Relaxed structures from a DFT study of interstitial O near the interface of amorphous HfO2 on amorphous In2O3

They can include metastable forms and reference structures, such as a clean host or a free molecule. Learned potentials proposed many of the starting structures, and made any amorphous part.

A periodic cell (Hf40In52O159, charge +1, net moment 1 μB), relaxed in r2SCAN:
251
Lattice="11 0 0 0 11 0 0 0 26.2338" pbc="T T T"
O 10.87 9.467 0.017
Hf 7.706 8.125 0.197
Hf 5.566 5.466 0.32
O 9.515 7.148 0.295
O 5.836 9.471 0.253
O 10.959 4.541 0.448
In 1.829 5.609 0.489
In 9.783 0.185 0.611
O 1.064 0.78 0.55
O 3.872 6.424 0.565
O 7.715 0.859 0.725
O 2.694 3.63 0.978
O 2.706 9.56 1.179
In 0.739 2.799 1.268
In 5.741 0.337 1.386
In 4.36 8.287 1.388
O 3.784 1.234 1.584
O 6.467 7.201 1.64
O 8.634 9.35 1.666
O 9.886 1.941 1.856
In 10.653 8.356 1.895
In 7.927 2.879 2.027
O 5.576 4.591 2.101
O 1.462 7.181 2.081
In 2.121 0.148 2.446
O 6.11 2.009 2.633
In 4.186 3.045 2.687
O 8.267 4.776 2.92
O 1.083 5.053 2.855
O 0.199 10.194 3.057
O 1.386 2.035 3.204
O 5.609 10.162 3.223
In 7.466 9.178 3.344
In 6.518 5.929 3.43
O 4.249 7.531 3.385
In 10.13 5.374 3.568
O 10.05 7.487 3.739
In 10.296 1.452 3.879
In 2.451 6.467 3.861
O 8.263 2.056 4.093
O 3.51 4.504 4.159
O 7.195 7.554 4.492
O 2.665 10.594 4.487
In 6.35 0.971 4.567
O 4.355 2.004 4.639
O 10.476 3.478 4.598
In 1.588 3.642 4.637
In 4.233 9.087 4.832
O 7.897 10.463 4.915
In 0.791 9.617 5.04
O 2.243 8.079 5.287
O 6.445 4.99 5.386
In 8.316 3.591 5.544
O 1.32 5.593 5.585
O 10.709 0.504 5.661
O 9.275 5.486 5.654
In 8.989 7.518 5.656
In 4.816 3.709 5.813
In 3.201 0.885 6.129
O 5.095 10.692 6.145
O 6.697 2.378 6.231
O 1.824 2.566 6.399
O 10.368 8.921 6.457
O 4.635 7.906 6.585
In 8.99 10.574 6.646
In 10.797 4.972 7.044
In 2.664 6.756 7.018
In 6.047 6.331 7.118
O 4.211 5.195 7.22
O 7.607 7.892 7.17
O 9.653 3.123 7.352
In 0.344 1.593 7.52
O 4.207 2.332 7.458
O 1.884 10.898 7.582
In 5.735 9.326 7.826
In 5.997 1.364 7.894
O 1.622 5.058 8.14
O 7.404 10.758 8.071
O 10.133 6.529 8.275
O 10.122 0.121 8.37
In 2.989 3.616 8.549
O 7.302 5.133 8.564
O 1.725 7.735 8.581
In 0.358 9.272 8.574
O 5.928 7.612 9.022
O 4.716 10.919 9.003
In 8.299 7.156 9.065
O 1.527 2.164 9.337
In 8.702 3.481 9.303
In 2.663 0.329 9.584
O 6.654 2.364 9.6
In 0.747 6.087 9.722
O 9.549 8.881 9.677
O 10.485 4.354 9.85
In 8.623 10.824 9.976
O 4.052 4.165 10.199
In 6.048 4.449 10.167
O 1.324 9.997 10.442
O 9.36 1.825 10.598
In 5.583 0.726 10.891
O 6.678 9.933 10.894
In 0.373 2.928 11.049
In 5.644 7.957 11.038
O 7.911 7.296 11.14
O 3.538 7.408 11.175
O 3.61 1.083 11.323
O 7.87 4.305 11.257
O 0.423 7.175 11.437
O 1.653 4.779 11.504
O 5.727 5.879 11.703
In 9.654 8.289 11.805
In 1.981 8.587 11.838
In 3.656 5.418 11.978
O 9.082 10.337 12.025
O 6.779 1.272 12.433
In 8.321 2.652 12.411
O 1.003 1.647 12.695
In 7.647 5.886 12.73
O 10.245 3.7 12.833
In 3.084 2.202 13.015
In 0.214 5.541 12.956
O 4.444 3.699 13.118
In 10.599 0.062 13.218
O 5.762 8.209 13.155
O 0.159 9.069 13.291
In 7.367 10.464 13.294
O 9.477 6.815 13.395
O 5.483 9.617 13.53
O 2.982 8.948 13.596
O 9.285 1.567 13.984
O 7.194 3.488 14.15
O 1.571 3.985 14.222
O 3.972 6.059 14.196
O 3.662 0.994 14.591
Hf 0.128 2.682 14.602
O 6.763 5.981 14.602
O 0.767 6.48 14.743
O 8.682 9.312 14.696
Hf 5.388 4.338 14.815
Hf 4.443 8.113 14.813
In 2.239 10.424 14.823
O 0.527 0.582 15.094
Hf 10.426 8.07 15.117
O 6.928 0.458 15.201
Hf 2.405 5.515 15.524
Hf 7.947 2.27 15.613
O 9.697 3.689 15.63
O 1.164 8.861 15.753
O 3.57 3.862 15.937
O 6.119 8.391 15.893
O 3.799 9.782 16.148
Hf 4.92 0.635 16.195
O 5.898 2.65 16.271
O 9.253 6.581 16.284
Hf 7.15 6.846 16.444
O 3.296 7.199 16.359
Hf 8.087 10.133 16.507
O 9.158 0.884 16.589
O 0.887 2.469 16.6
O 5.681 5.386 16.719
O 10.043 9.437 16.905
Hf 9.417 4.781 17.285
Hf 0.086 0.784 17.395
O 1.718 5.077 17.384
Hf 2.24 8.553 17.414
O 8.053 3.28 17.465
O 6.226 10.707 17.471
O 3.664 1.198 17.628
Hf 2.567 3.145 17.65
O 7.846 8.396 17.772
O 1.506 10.436 17.909
Hf 6.239 4.011 17.998
O 7.652 5.641 18.247
O 0.634 7.508 18.17
O 4.395 3.472 18.563
O 10.602 4.461 18.809
Hf 9.886 8.63 18.79
O 8.46 10.416 18.814
O 1.5 1.696 18.954
O 10.089 1.549 19.051
Hf 6.561 9.676 19.121
O 3.163 9.049 19.227
Hf 2.921 0.17 19.369
Hf 1.204 5.835 19.383
O 5.841 7.838 19.393
O 3.149 6.266 19.595
O 2.125 3.906 19.656
O 9.082 7.176 19.91
O 4.962 10.736 19.902
Hf 0.238 2.93 20.133
O 6.147 4.464 20.092
Hf 7.157 6.397 20.209
O 10.477 9.871 20.258
Hf 8.943 0.59 20.432
Hf 4.086 3.68 20.526
Hf 4.03 7.671 20.522
O 7.207 1.786 20.602
O 0.542 7.394 20.704
O 3.666 1.71 20.791
O 7.18 10.224 21.064
O 0.28 4.898 21.211
O 1.924 10.748 21.209
O 9.583 2.476 21.349
O 8.431 5.129 21.307
Hf 5.62 0.773 21.527
O 5.486 6.633 21.525
Hf 0.846 9.092 21.733
Hf 7.456 3.479 21.828
Hf 9.91 6.519 21.842
O 1.088 2.456 22.005
O 3.195 4.716 22.01
O 7.812 7.584 21.999
O 2.807 8.058 22.076
O 5.376 2.848 22.156
O 9.33 0.103 22.381
O 10.023 8.506 22.659
O 4.261 10.91 22.73
Hf 2.47 1.041 22.817
Hf 8.052 9.538 22.879
Hf 1.319 4.424 23.026
O 6.476 4.756 23.225
Hf 10.241 1.763 23.279
O 0.649 6.43 23.252
Hf 6.498 6.778 23.372
O 6.791 0.299 23.522
O 8.226 2.765 23.515
Hf 4.458 4.367 23.616
O 6.17 8.806 23.655
O 0.817 0.563 23.817
O 3.01 2.789 23.822
O 1.167 9.001 23.837
O 9.208 6.259 23.913
O 10.777 3.62 24.042
O 4.574 6.402 24
Hf 2.64 7.286 24.014
O 2.497 5.197 24.538
Hf 5.037 10.286 24.525
Hf 10.48 7.836 24.692
O 8.592 8.999 24.807
O 3.14 0.381 24.882
O 9.367 1.105 25.02
O 3.54 8.875 24.952
Hf 7.436 1.746 25.082
In 9.388 4.704 25.315
O 6.895 6.535 25.428
O 4.975 3.861 25.522
O 5.485 1.113 25.572
O 1.29 7.349 25.64
Hf 1.788 10.037 25.563
In 3.568 2.205 25.86
O 7.826 3.576 26.177

A periodic cell (Hf40In52O159, charge +2), relaxed in r2SCAN:
251
Lattice="11 0 0 0 11 0 0 0 26.2338" pbc="T T T"
O 10.879 9.505 0.025
Hf 7.711 8.168 0.212
Hf 5.589 5.496 0.327
O 9.515 7.157 0.26
O 5.849 9.489 0.253
O 10.982 4.587 0.442
O 3.895 6.466 0.528
In 9.819 0.245 0.617
O 1.08 0.832 0.575
In 1.82 5.688 0.556
O 7.729 0.899 0.736
O 2.721 3.688 0.998
O 2.777 9.65 1.156
In 5.741 0.359 1.387
In 0.769 2.9 1.395
In 4.354 8.305 1.407
O 3.789 1.276 1.592
O 6.508 7.209 1.648
O 8.673 9.366 1.662
O 9.917 1.986 1.878
In 10.718 8.354 1.904
In 7.942 2.874 2.037
O 5.58 4.622 2.104
O 1.482 7.217 2.091
In 2.144 0.16 2.47
O 6.111 2.034 2.636
In 4.199 3.075 2.697
O 1.03 4.791 2.909
O 8.238 4.703 3.103
O 0.222 10.19 3.091
O 5.641 10.164 3.214
O 1.386 1.972 3.281
In 7.505 9.177 3.332
O 4.277 7.489 3.384
In 6.467 5.96 3.456
In 10.153 5.352 3.599
O 9.991 7.462 3.711
In 2.396 6.441 3.797
In 10.307 1.406 3.9
O 8.276 1.97 4.066
O 3.512 4.516 4.176
In 6.363 0.945 4.542
O 7.14 7.589 4.516
O 2.718 10.553 4.495
O 4.357 1.999 4.634
O 10.446 3.425 4.727
In 1.589 3.606 4.664
In 4.271 9.041 4.835
O 7.919 10.416 4.945
In 0.834 9.598 5.064
O 2.267 8.04 5.279
In 8.304 3.609 5.435
O 6.418 5.017 5.407
O 1.3 5.583 5.574
In 8.954 7.528 5.626
O 10.734 0.462 5.688
O 9.262 5.502 5.684
In 4.814 3.707 5.808
In 3.234 0.864 6.118
O 5.158 10.692 6.142
O 6.719 2.401 6.17
O 1.86 2.553 6.436
O 10.39 8.863 6.472
O 4.648 7.902 6.614
In 9.02 10.535 6.661
In 10.79 4.927 7.01
In 2.66 6.706 6.982
In 6.044 6.318 7.131
O 7.616 7.882 7.2
O 4.202 5.176 7.251
O 4.247 2.317 7.444
O 9.681 3.094 7.41
In 0.352 1.577 7.516
O 1.906 10.858 7.549
In 6.047 1.328 7.789
In 5.77 9.302 7.846
O 1.592 4.986 8.139
O 7.452 10.74 8.115
O 10.169 0.077 8.381
O 10.124 6.4 8.376
In 2.986 3.565 8.524
In 0.389 9.231 8.55
O 7.316 5.128 8.576
O 1.707 7.648 8.563
O 4.73 10.928 8.926
In 8.287 7.138 9.088
O 5.926 7.58 9.058
In 8.722 3.466 9.307
O 1.533 2.115 9.353
In 2.684 0.287 9.539
O 6.672 2.357 9.515
O 9.582 8.837 9.687
In 0.79 6.011 9.754
O 10.471 4.332 9.988
In 8.719 10.806 9.986
In 6.04 4.415 10.116
O 4.056 4.047 10.207
O 1.375 9.931 10.371
O 9.383 1.79 10.604
In 5.609 0.804 10.727
O 6.534 9.877 10.825
In 0.39 2.823 11.093
In 5.585 7.882 11.082
O 3.499 7.347 11.236
O 7.92 7.287 11.167
O 3.652 0.966 11.306
O 7.834 4.227 11.273
O 1.672 4.713 11.502
O 0.469 7.124 11.462
O 5.713 5.815 11.671
In 9.713 8.233 11.804
In 1.968 8.604 11.842
In 3.654 5.329 11.967
O 8.978 10.217 12.057
O 6.851 1.126 12.302
In 8.335 2.568 12.41
In 7.654 5.846 12.687
O 1.066 1.667 12.781
O 10.241 3.67 12.852
In 7.024 10.087 12.936
In 3.121 2.098 12.955
In 0.252 5.489 12.963
O 4.435 3.634 13.133
O 5.825 8.386 13.139
O 0.242 9.056 13.303
O 9.502 6.756 13.405
O 3.136 9.107 13.504
In 10.133 10.766 13.713
O 9.331 1.626 14.034
O 7.179 3.341 14.157
O 3.979 6.065 14.162
O 1.539 4.066 14.258
O 5.897 0.034 14.568
Hf 0.196 2.634 14.559
O 6.758 5.843 14.555
O 3.429 1.058 14.709
O 0.836 6.49 14.744
Hf 4.433 8.074 14.687
O 8.835 9.259 14.672
In 2.128 10.407 14.734
Hf 5.398 4.212 14.815
O 7.274 0.333 14.99
O 0.452 0.543 15.203
Hf 10.426 7.899 15.172
Hf 2.447 5.484 15.537
O 6.2 8.336 15.639
Hf 8.028 2.256 15.662
O 9.703 3.608 15.682
O 1.103 8.896 15.795
O 3.595 3.819 15.953
O 3.741 9.749 16.127
Hf 4.761 0.661 16.248
O 9.184 6.447 16.226
O 5.924 2.526 16.256
O 3.329 7.206 16.322
Hf 7.127 6.732 16.385
Hf 8.116 9.989 16.503
O 9.175 0.745 16.597
O 0.931 2.494 16.598
O 5.686 5.294 16.705
O 9.902 9.007 16.975
Hf 9.401 4.728 17.321
O 6.271 10.765 17.35
O 1.777 5.075 17.401
Hf 2.336 8.603 17.384
Hf 0.108 0.869 17.451
O 8.051 3.221 17.524
O 7.489 8.362 17.635
O 3.487 1.135 17.678
Hf 2.564 3.147 17.689
Hf 6.247 3.967 18.047
O 0.784 7.462 18.132
O 1.278 10.342 18.078
O 7.644 5.623 18.24
O 4.422 3.367 18.58
O 10.636 4.496 18.804
O 8.519 10.273 18.812
O 10.022 1.624 19.035
O 1.444 1.715 19.002
Hf 10.209 8.649 18.989
Hf 6.54 9.744 19.083
O 3.194 9.086 19.218
Hf 1.263 5.848 19.371
Hf 2.874 0.183 19.459
O 5.82 7.937 19.468
O 3.202 6.272 19.619
O 2.143 3.916 19.662
O 9.052 7.3 19.841
O 4.962 10.833 19.857
O 6.123 4.518 20.08
Hf 0.211 2.979 20.166
Hf 7.15 6.464 20.2
Hf 8.928 0.602 20.429
O 10.517 10.028 20.401
Hf 4.092 3.706 20.544
O 7.2 1.841 20.576
O 0.47 7.55 20.598
Hf 4.033 7.7 20.563
O 3.628 1.738 20.831
O 7.172 10.284 21.035
O 0.297 4.984 21.188
O 9.568 2.522 21.35
O 8.438 5.186 21.258
O 1.941 10.772 21.274
Hf 5.621 0.819 21.531
O 5.493 6.66 21.525
Hf 7.464 3.525 21.822
Hf 9.891 6.586 21.849
Hf 0.867 9.151 21.832
O 1.079 2.521 22.016
O 3.193 4.75 22.005
O 7.818 7.623 21.979
O 5.379 2.887 22.139
O 2.774 8.088 22.085
O 9.268 0.187 22.399
O 10.011 8.568 22.674
O 4.263 10.948 22.727
Hf 2.48 1.111 22.851
Hf 8.033 9.599 22.888
Hf 1.313 4.491 23.031
O 6.476 4.804 23.2
O 0.649 6.518 23.199
Hf 10.228 1.825 23.294
Hf 6.516 6.82 23.382
O 6.778 0.344 23.519
O 8.202 2.805 23.511
Hf 4.454 4.427 23.623
O 6.159 8.851 23.624
O 0.802 0.617 23.808
O 3.01 2.852 23.838
O 9.202 6.307 23.883
O 1.169 9.061 23.882
O 10.747 3.704 24.017
O 4.582 6.456 23.984
Hf 2.644 7.334 24.051
O 2.495 5.256 24.526
Hf 5.038 10.329 24.529
Hf 10.471 7.896 24.705
O 8.577 9.045 24.806
O 3.141 0.446 24.872
O 9.365 1.167 25.031
O 3.543 8.931 24.951
Hf 7.434 1.806 25.102
In 9.4 4.793 25.35
O 6.904 6.576 25.422
O 4.996 3.898 25.511
O 5.491 1.147 25.583
O 1.273 7.368 25.629
Hf 1.8 10.112 25.603
In 3.567 2.259 25.883
O 7.836 3.635 26.198

A periodic cell (Hf40In52O159, charge +2), relaxed in r2SCAN:
251
Lattice="11 0 0 0 11 0 0 0 26.2338" pbc="T T T"
O 10.906 9.481 0.017
Hf 7.738 8.152 0.2
O 5.87 9.478 0.234
Hf 5.576 5.475 0.314
O 9.542 7.155 0.271
O 0.009 4.573 0.429
In 1.849 5.669 0.514
In 9.836 0.212 0.614
O 1.1 0.81 0.568
O 3.905 6.466 0.552
O 7.746 0.878 0.738
O 2.73 3.672 0.995
O 2.783 9.604 1.149
In 5.761 0.343 1.38
In 0.781 2.876 1.368
In 4.401 8.304 1.43
O 3.806 1.259 1.582
O 6.526 7.243 1.687
O 8.681 9.365 1.659
O 9.926 1.974 1.851
In 10.697 8.342 1.91
In 7.949 2.86 2.033
O 5.578 4.614 2.099
O 1.444 7.163 2.093
In 2.152 0.141 2.442
O 6.12 2.017 2.637
In 4.194 3.063 2.691
O 1.011 4.834 2.922
O 8.233 4.693 3.092
O 0.225 10.186 3.093
O 5.648 10.127 3.191
O 1.409 1.983 3.264
In 7.499 9.101 3.317
O 4.257 7.475 3.401
In 6.477 5.926 3.464
In 10.124 5.37 3.637
O 9.911 7.47 3.712
In 2.393 6.44 3.822
In 10.321 1.39 3.854
O 8.28 1.941 4.069
O 3.492 4.492 4.178
In 6.37 0.907 4.543
O 2.732 10.542 4.456
O 4.384 1.981 4.622
O 7.096 7.558 4.56
O 10.422 3.412 4.652
In 1.55 3.633 4.673
In 4.27 9.022 4.851
O 7.897 10.364 4.938
In 0.848 9.633 5.09
O 2.248 8.048 5.295
O 6.428 4.962 5.417
In 8.319 3.559 5.469
O 1.242 5.6 5.59
O 10.722 0.485 5.664
O 9.248 5.49 5.726
In 8.908 7.519 5.679
In 4.814 3.67 5.811
In 3.248 0.874 6.065
O 5.161 10.653 6.138
O 6.726 2.33 6.205
O 1.872 2.591 6.424
O 10.343 8.889 6.444
O 4.622 7.857 6.636
In 8.993 10.586 6.635
In 2.632 6.704 7
In 10.724 4.999 7.142
In 6.007 6.272 7.133
O 4.168 5.143 7.213
O 7.535 7.853 7.244
O 9.623 3.095 7.358
O 1.943 10.901 7.432
In 0.358 1.582 7.477
O 4.233 2.28 7.468
In 6.019 1.292 7.848
In 5.778 9.245 7.836
O 1.572 5.037 8.159
O 7.472 10.741 8.181
O 10.202 0.043 8.324
O 10.109 6.674 8.347
In 2.953 3.566 8.497
In 0.181 9.02 8.537
O 7.231 5.146 8.614
O 1.765 7.694 8.609
O 4.795 10.793 8.98
In 8.175 7.139 9.184
O 5.89 7.618 9.19
O 1.478 2.139 9.302
In 8.606 3.484 9.251
In 2.643 0.228 9.414
O 6.627 2.347 9.566
O 10.385 4.422 9.759
In 0.758 6.101 9.768
O 9.398 8.869 9.764
In 8.845 10.904 9.95
O 3.963 4.298 10.135
In 5.961 4.44 10.214
O 1.196 9.969 10.223
O 9.374 1.879 10.55
In 5.652 0.659 10.804
O 3.683 1.185 10.961
In 0.328 3.018 10.967
In 5.494 7.894 11.234
O 7.77 4.295 11.255
O 7.766 7.239 11.3
O 0.303 7.241 11.442
O 6.423 9.784 11.395
O 1.522 4.836 11.467
O 3.383 7.402 11.494
In 1.832 8.708 11.774
O 5.589 5.829 11.86
In 9.479 8.262 11.905
In 3.515 5.289 12.022
O 9.094 10.423 12.047
O 6.731 1.3 12.428
In 8.313 2.64 12.357
O 0.942 1.867 12.661
In 3.061 1.706 12.81
O 10.143 3.741 12.773
In 7.522 5.774 12.91
O 2.082 10.474 12.858
In 0.114 5.579 12.972
In 10.843 0.045 13.078
O 4.161 3.477 13.065
O 4.544 8.869 13.302
In 7.314 10.452 13.297
O 10.892 8.976 13.376
O 9.372 6.71 13.492
O 9.258 1.613 13.958
O 7.119 3.807 14.131
O 5.492 9.551 14.132
O 1.328 4.179 14.272
O 3.956 5.856 14.285
O 6.566 6.886 14.511
O 3.759 1.018 14.621
Hf 0.063 2.684 14.579
O 0.818 6.638 14.677
Hf 5.074 4.062 14.772
O 8.497 9.159 14.883
In 2.285 10.458 14.908
O 0.521 0.611 15.057
Hf 4.721 7.754 15.106
O 6.991 0.487 15.174
Hf 10.388 8.094 15.163
Hf 7.939 2.354 15.537
O 9.635 3.731 15.601
Hf 2.282 5.487 15.562
O 1.22 8.831 15.704
O 3.428 3.765 15.929
Hf 4.952 0.574 16.194
O 5.853 2.597 16.189
O 3.775 9.699 16.152
O 9.388 6.56 16.344
O 5.851 5.295 16.406
O 3.24 7.109 16.401
Hf 7.281 6.935 16.46
O 9.186 1.035 16.559
O 0.845 2.479 16.593
Hf 8.191 10.28 16.564
O 5.801 8.148 16.678
O 10.174 9.611 16.929
Hf 9.417 4.749 17.315
Hf 0.094 0.777 17.401
O 8.005 3.269 17.439
O 1.649 5.041 17.408
O 6.304 10.714 17.438
Hf 2.317 8.564 17.452
O 3.699 1.191 17.62
Hf 2.522 3.091 17.695
O 8.011 8.445 17.749
Hf 6.218 4.06 17.901
O 1.585 10.446 17.861
O 7.629 5.673 18.184
O 0.677 7.535 18.162
O 4.372 3.563 18.494
O 10.582 4.455 18.85
Hf 9.957 8.632 18.806
O 8.488 10.468 18.806
O 1.512 1.67 18.954
O 10.111 1.56 19.056
Hf 6.6 9.669 19.102
O 3.219 9.041 19.243
Hf 2.968 0.166 19.381
Hf 1.213 5.832 19.399
O 5.911 7.854 19.483
O 3.165 6.265 19.584
O 2.127 3.896 19.663
O 9.107 7.178 19.891
O 5.014 10.752 19.862
O 6.169 4.474 20.019
Hf 0.248 2.93 20.16
Hf 7.182 6.382 20.221
O 10.514 9.888 20.254
Hf 8.958 0.611 20.446
Hf 4.127 3.713 20.497
Hf 4.073 7.638 20.549
O 7.237 1.802 20.613
O 3.719 1.731 20.733
O 0.555 7.411 20.69
O 7.214 10.233 21.041
O 0.307 4.911 21.218
O 1.961 10.757 21.208
O 8.457 5.126 21.306
O 9.605 2.487 21.362
Hf 5.645 0.789 21.506
O 5.506 6.568 21.539
Hf 0.876 9.103 21.74
Hf 7.483 3.482 21.847
Hf 9.926 6.53 21.851
O 1.114 2.459 22.011
O 3.218 4.714 21.99
O 7.829 7.58 21.988
O 5.397 2.878 22.127
O 2.831 8.055 22.066
O 9.358 0.11 22.383
O 10.042 8.518 22.646
O 4.287 10.937 22.713
Hf 2.493 1.056 22.833
Hf 8.066 9.55 22.872
Hf 1.346 4.434 23.038
Hf 10.262 1.771 23.298
O 6.514 4.753 23.25
O 0.666 6.446 23.252
Hf 6.543 6.777 23.391
O 6.815 0.308 23.51
O 8.25 2.763 23.52
Hf 4.482 4.384 23.605
O 6.188 8.811 23.628
O 0.844 0.576 23.832
O 3.027 2.811 23.821
O 1.192 9.023 23.825
O 9.212 6.277 23.903
O 10.79 3.638 24.035
O 4.61 6.413 24.001
Hf 2.674 7.305 24.017
O 2.527 5.22 24.529
Hf 5.067 10.3 24.516
Hf 10.5 7.864 24.689
O 8.613 9.013 24.797
O 3.17 0.405 24.871
O 3.566 8.902 24.92
O 9.386 1.104 25.022
Hf 7.459 1.76 25.097
In 9.42 4.739 25.329
O 6.913 6.556 25.448
O 4.992 3.874 25.516
O 5.512 1.125 25.57
O 1.319 7.38 25.625
Hf 1.821 10.057 25.565
In 3.576 2.226 25.87
O 7.861 3.594 26.19

A periodic cell (Hf40In52O159, charge +2), relaxed in r2SCAN:
251
Lattice="11 0 0 0 11 0 0 0 26.2338" pbc="T T T"
O 10.877 9.487 0.006
Hf 7.718 8.133 0.208
Hf 5.614 5.453 0.329
O 9.527 7.144 0.267
O 5.839 9.461 0.259
O 10.989 4.573 0.434
In 1.84 5.66 0.506
O 3.916 6.416 0.523
In 9.82 0.222 0.623
O 1.071 0.819 0.563
O 7.728 0.88 0.743
O 2.724 3.661 0.987
O 2.754 9.629 1.131
In 5.741 0.333 1.392
In 0.768 2.881 1.374
In 4.326 8.276 1.362
O 3.793 1.255 1.589
O 6.524 7.164 1.635
O 8.667 9.345 1.662
O 9.912 1.975 1.877
In 10.72 8.327 1.877
In 7.935 2.856 2.039
O 5.601 4.58 2.108
O 1.491 7.184 2.054
In 2.133 0.146 2.442
O 6.114 2.001 2.649
In 4.202 3.051 2.695
O 1.042 4.796 2.903
O 8.264 4.702 3.053
O 0.212 10.18 3.057
O 5.636 10.16 3.237
O 1.392 1.97 3.264
In 7.496 9.171 3.332
In 6.506 5.929 3.44
O 4.263 7.495 3.35
In 10.159 5.342 3.593
O 10.057 7.46 3.726
In 2.404 6.43 3.778
In 10.312 1.416 3.895
O 8.275 1.977 4.09
O 3.523 4.5 4.168
O 7.182 7.559 4.493
O 2.696 10.559 4.489
In 6.363 0.941 4.566
O 4.363 1.987 4.649
O 10.458 3.423 4.721
In 1.598 3.604 4.652
In 4.249 9.044 4.798
In 0.812 9.577 5.019
O 7.903 10.408 4.954
O 2.258 8.038 5.255
O 6.436 4.989 5.397
In 8.315 3.587 5.478
O 1.314 5.582 5.565
In 8.987 7.523 5.626
O 10.745 0.468 5.678
O 9.262 5.491 5.668
In 4.821 3.694 5.813
In 3.223 0.86 6.121
O 6.718 2.377 6.217
O 5.129 10.682 6.156
O 1.867 2.561 6.428
O 10.399 8.887 6.468
O 4.646 7.886 6.567
In 9.026 10.549 6.652
In 10.798 4.948 7.003
In 2.662 6.722 6.971
In 6.054 6.321 7.098
O 4.211 5.176 7.234
O 7.616 7.894 7.163
O 9.674 3.112 7.399
In 0.36 1.598 7.509
O 4.232 2.305 7.473
O 1.917 10.882 7.594
In 5.763 9.313 7.778
In 6.032 1.347 7.868
O 1.601 5.028 8.133
O 7.449 10.747 8.119
O 10.141 6.488 8.289
O 10.173 0.108 8.368
In 2.997 3.606 8.524
O 7.304 5.146 8.571
O 1.75 7.701 8.574
In 0.402 9.264 8.556
In 8.307 7.157 9.048
O 5.937 7.627 9.015
O 4.766 10.896 9.013
O 1.537 2.16 9.348
In 8.713 3.504 9.295
In 2.692 0.323 9.567
O 6.662 2.361 9.588
In 0.756 6.076 9.715
O 9.571 8.871 9.664
O 10.456 4.399 9.947
In 8.713 10.851 9.947
In 6.035 4.448 10.143
O 4.042 4.167 10.198
O 1.343 9.997 10.435
O 9.38 1.842 10.596
In 5.612 0.749 10.846
In 0.393 2.926 11.043
In 5.671 7.956 11.023
O 7.904 7.305 11.135
O 6.632 9.91 11.077
O 3.635 1.051 11.315
O 7.844 4.299 11.253
O 3.566 7.461 11.262
O 0.442 7.179 11.432
O 1.668 4.783 11.514
O 5.717 5.888 11.693
In 9.66 8.288 11.781
In 1.956 8.62 11.869
In 3.657 5.412 11.981
O 9.106 10.355 11.988
O 6.759 1.305 12.431
In 8.332 2.658 12.398
O 1.02 1.655 12.702
In 7.651 5.867 12.708
O 10.242 3.697 12.835
In 0.215 5.541 12.94
In 3.111 2.161 12.986
O 4.417 3.7 13.127
In 10.608 0.07 13.205
O 5.694 8.171 13.209
In 7.363 10.477 13.23
O 0.144 9.073 13.281
O 9.471 6.807 13.373
O 2.975 9.007 13.63
O 5.485 9.494 13.62
O 9.271 1.56 13.97
O 7.181 3.508 14.151
O 1.527 4.021 14.238
O 3.939 6.06 14.235
O 3.679 0.986 14.59
Hf 0.114 2.686 14.598
O 6.741 5.989 14.571
O 0.761 6.513 14.723
O 8.622 9.289 14.652
Hf 5.355 4.334 14.825
Hf 4.353 8.079 14.918
In 2.224 10.47 14.886
O 0.501 0.591 15.094
Hf 10.377 8.044 15.092
O 6.912 0.434 15.16
Hf 2.357 5.492 15.541
Hf 7.935 2.26 15.601
O 9.672 3.667 15.629
O 1.136 8.861 15.749
O 3.55 3.86 15.943
O 6.042 8.342 15.931
Hf 4.914 0.657 16.215
O 9.23 6.548 16.249
O 3.76 9.776 16.192
O 5.883 2.632 16.259
Hf 7.142 6.833 16.45
O 3.227 7.185 16.412
Hf 8.077 10.131 16.478
O 9.15 0.867 16.573
O 0.882 2.482 16.595
O 5.678 5.37 16.707
O 10.017 9.345 16.841
Hf 9.401 4.766 17.29
Hf 0.073 0.834 17.419
O 1.673 5.065 17.386
O 6.237 10.716 17.449
O 8.035 3.262 17.459
Hf 2.207 8.562 17.472
O 3.639 1.203 17.628
Hf 2.554 3.154 17.675
O 7.834 8.398 17.732
O 1.458 10.447 17.901
Hf 6.236 4.008 18.012
O 7.645 5.64 18.236
O 0.608 7.509 18.169
O 4.39 3.471 18.562
O 10.579 4.469 18.817
Hf 9.877 8.634 18.8
O 8.478 10.408 18.788
O 10.065 1.584 19.048
O 1.483 1.712 18.957
Hf 6.563 9.689 19.115
O 3.141 9.084 19.236
Hf 2.913 0.189 19.393
Hf 1.184 5.84 19.399
O 5.838 7.856 19.37
O 3.118 6.323 19.548
O 2.124 3.922 19.659
O 9.053 7.206 19.898
O 4.966 10.746 19.893
O 6.137 4.474 20.084
Hf 0.224 2.949 20.156
Hf 7.142 6.407 20.221
O 10.476 9.891 20.247
Hf 8.936 0.599 20.434
Hf 4.092 3.677 20.537
Hf 4.024 7.686 20.515
O 7.203 1.799 20.591
O 0.514 7.407 20.69
O 3.659 1.712 20.786
O 7.194 10.236 21.044
O 0.276 4.908 21.21
O 1.908 10.771 21.21
O 8.432 5.134 21.283
O 9.574 2.485 21.355
Hf 5.628 0.778 21.537
O 5.476 6.657 21.501
Hf 0.839 9.106 21.73
Hf 7.456 3.488 21.832
Hf 9.897 6.529 21.851
O 1.085 2.47 22.006
O 3.196 4.732 21.991
O 7.803 7.586 21.995
O 2.789 8.076 22.049
O 5.373 2.85 22.149
O 9.33 0.117 22.377
O 10.014 8.522 22.645
O 4.253 10.919 22.721
Hf 2.468 1.061 22.828
Hf 8.05 9.553 22.882
Hf 1.321 4.435 23.036
O 6.463 4.783 23.193
O 0.656 6.452 23.232
Hf 10.232 1.78 23.295
Hf 6.484 6.802 23.378
O 6.783 0.323 23.502
O 8.213 2.78 23.521
Hf 4.449 4.394 23.618
O 6.163 8.833 23.631
O 0.815 0.59 23.835
O 2.997 2.819 23.816
O 1.162 9.034 23.818
O 9.219 6.272 23.899
O 10.764 3.645 24.031
O 4.561 6.433 23.957
Hf 2.634 7.312 23.999
O 2.504 5.222 24.528
Hf 5.034 10.303 24.524
Hf 10.479 7.864 24.683
O 8.586 9.007 24.797
O 3.147 0.418 24.867
O 3.534 8.903 24.929
O 9.355 1.114 25.023
Hf 7.433 1.773 25.1
In 9.405 4.747 25.338
O 6.899 6.552 25.409
O 4.998 3.864 25.504
O 5.494 1.114 25.581
O 1.29 7.373 25.613
Hf 1.784 10.081 25.552
In 3.563 2.229 25.871
O 7.829 3.61 26.195
